DFT results

| Crystal | Method | Remark | Calculated energy gap including band tails [eV] |
|---|---|---|---|
| silicon magnesium titanium oxynitride glass (Mg/(Si+Mg+Ti) = 0.4, Ti/(Si+Mg+Ti) = 0.06, N/(N+O) = 0.25) | DFT (r2SCAN) | a learned potential made the glass | 2.591 |
| silicon aluminum titanium oxynitride glass (Al/(Si+Al+Ti) = 0.22, Ti/(Si+Al+Ti) = 0.05, N/(N+O) = 0.24) | hybrid DFT (HSE06) | a learned potential made the glass | 3.675 |
| aluminum silicon tantalum oxynitride glass (Si/(Al+Si+Ta) = 0.42, Ta/(Al+Si+Ta) = 0.11, N/(N+O) = 0.14) | hybrid DFT (HSE06) | a learned potential made the glass | 4.325 |
| lanthanum silicon oxynitride glass (Si/(La+Si) = 0.44, N/(N+O) = 0.11) | hybrid DFT (HSE06) | a learned potential made the glass | 4.695 |
| Mg0.57Si0.43O1.43 glass | hybrid DFT (HSE06) | a learned potential made the glass | 5.367 |
| aluminum silicon titanium oxynitride glass (Si/(Al+Si+Ti) = 0.38, Ti/(Al+Si+Ti) = 0.05, N/(N+O) = 0.37) | hybrid DFT (HSE06) | a learned potential made the glass | 3.087 |
| silicon yttrium aluminum oxynitride glass (Y/(Si+Y+Al) = 0.28, Al/(Si+Y+Al) = 0.26, N/(N+O) = 0.12) | DFT (r2SCAN) | a learned potential made the glass | 3.920 |
| amorphous Si88Ta12 oxide | hybrid DFT (HSE06) | a learned potential made the glass | 5.898 |
| silicon lanthanum oxynitride glass (La/(Si+La) = 0.33, N/(N+O) = 0.2) | hybrid DFT (HSE06) | a learned potential made the glass | 4.727 |
| Al0.46Si0.34La0.2O1.67 glass | hybrid DFT (HSE06) | a learned potential made the glass | 5.601 |
| glassy Si0.78Sc0.13Ti0.09O1.935 | hybrid DFT (HSE06) | a learned potential made the glass | 4.819 |
| Si0.59Y0.41O1.795 glass | hybrid DFT (HSE06) | a learned potential made the glass | 5.866 |
| glassy SiO2-SrO-TiO2 (41 mol% SrO and 9 mol% TiO2, balance SiO2) | hybrid DFT (HSE06) | a learned potential made the glass | 4.620 |
| amorphous Si41Al31Y28 oxide | DFT (r2SCAN) | a learned potential made the glass | 4.653 |
| Si0.49La0.38Al0.13O1.745 glass | DFT (r2SCAN) | a learned potential made the glass | 4.479 |
| Mg0.55Si0.38Ti0.07O1.45 glass | hybrid DFT (HSE06) | a learned potential made the glass | 4.799 |
| Si0.85La0.15O1.93 glass | hybrid DFT (HSE06) | a learned potential made the glass | 5.878 |
| silicon yttrium oxynitride glass (Y/(Si+Y) = 0.25, N/(N+O) = 0.15) | hybrid DFT (HSE06) | a learned potential made the glass | 4.884 |
| Mg0.46Si0.29Al0.14Ta0.11O1.525 glass | hybrid DFT (HSE06) | a learned potential made the glass | 5.382 |
| amorphous Mg58Al34Si8 oxide | hybrid DFT (HSE06) | a learned potential made the glass | 4.762 |
| amorphous Si92Ti8 oxynitride with 26% N | hybrid DFT (HSE06) | a learned potential made the glass | 2.715 |
| amorphous Si38Al33La29 oxynitride with 8% N | hybrid DFT (HSE06) | a learned potential made the glass | 4.615 |
| Si0.76Sc0.24O1.88 glass | hybrid DFT (HSE06) | a learned potential made the glass | 5.550 |
| Si0.66Al0.27Ti0.07O1.865 glass | DFT (r2SCAN) | a learned potential made the glass | 3.708 |
| silicon magnesium oxynitride glass (Mg/(Si+Mg) = 0.2, N/(N+O) = 0.39) | DFT (r2SCAN) | a learned potential made the glass | 3.619 |
| Si0.75Sc0.25O1.875 glass | hybrid DFT (HSE06) | a learned potential made the glass | 5.705 |
| silicon tantalum magnesium aluminum oxynitride glass (Ta/(Si+Ta+Mg+Al) = 0.2, Mg/(Si+Ta+Mg+Al) = 0.15, Al/(Si+Ta+Mg+Al) = 0.08, N/(N+O) = 0.26) | hybrid DFT (HSE06) | a learned potential made the glass | 3.937 |
| Si0.9Y0.1O1.95 glass | hybrid DFT (HSE06) | a learned potential made the glass | 6.249 |
| Si0.91Y0.09O1.96 glass | hybrid DFT (HSE06) | a learned potential made the glass | 6.129 |
| amorphous Si45La32Y12Al11 oxide | DFT (r2SCAN) | a learned potential made the glass | 4.508 |
| silicon lanthanum oxynitride glass (La/(Si+La) = 0.19, N/(N+O) = 0.29) | hybrid DFT (HSE06) | a learned potential made the glass | 4.543 |
| Si0.6Mg0.4O1.6 glass | hybrid DFT (HSE06) | a learned potential made the glass | 5.636 |